First-principles data

Compound, System, Method, Remark, Base-10 logarithm of the product desorption rate constant in s⁻¹ at 250 °C, log10 of the reactive sticking probability at 250 °C
amorphous SiO2 with 4.1 OH per nm², "reaction [C4H10O2Si]H* + Ru(EtCp)2 → [C4H10O2Si]Ru(EtCp)* + EtCpH (Ru(EtCp)2 = bis(ethylcyclopentadienyl)ruthenium) at a full inhibitor layer of butyltrihydroxysilane (bound by Si(nBu)(OH)3 + H* → SiC4H11O2* + H2O; 2.8 per nm²), 1.45 nm² cell, gas at 10 Pa", transition-state theory on HSE06-D3(BJ)//r2SCAN+rVV10, not checked against measurements; one patch of a glass that a learned potential made; the slab has a lower form; with estimated vibrations, 8.2, -20.6
amorphous HfO2 with 6.7 OH per nm², "reaction O-H* + HfCl4 → O-HfCl3* + HCl at a full inhibitor layer of trichloro(propyl)silane (bound by Si(nPr)Cl3 + H* → SiC3H7Cl2* + HCl; 2.5 per nm²), less one molecule per cell,, 1.19 nm² cell, gas at 10 Pa", transition-state theory on r2SCAN+rVV10, not checked against measurements; one patch of a glass that a learned potential made; with estimated vibrations, 12.4, 0.0